DFT results

With LDA on r²SCAN+rVV10 geometries, we obtain for a free-standing (110) film of 8 cation layers cut from polar orthorhombic (Pca21) HfO2 (polar axis c, with 1 × (O replaced by NH) on each face per 36 Å² cell) (remark: not checked against measurements) an E_surf (mean of both faces, relative to the crystal and free NH3 and H2O at 0 K) of 2.3 J/m², an excess energy over the bulk monoclinic (P21/c) polymorph and free NH₃ and H₂O molecules at 0 K of 708.4 meV per cation, an energy of the uncleaved crystal above the bulk monoclinic phase (space group P21/c) of 48.6 meV per cation and a total-energy change per substitution of NH for O on the bare film, with uptake of NH₃ and release of H₂O (negative when energetically favoured) of 1.014 eV.